Simulation summary

Q: What does r2SCAN meta-GGA give for Ca3 Li1 N1 (Pm-3m, No. 221)?
A: The room-temperature resistivity is 17 μΩ-cm.

Task: estimate the r2SCAN meta-GGA result for N2 Sc1 Ti1 (R-3m, No. 166).
Answer: room-temperature resistivity 15 μΩ-cm

Q: What does r2SCAN meta-GGA give for Br2 La1 (I4/mmm, No. 139)?
A: The room-temperature resistivity is 47 μΩ-cm.

Task: estimate the DFT (PBEsol) result for Al1 Li2 Mg1 (F-43m, No. 216).
Answer: room-temperature resistivity 8 μΩ-cm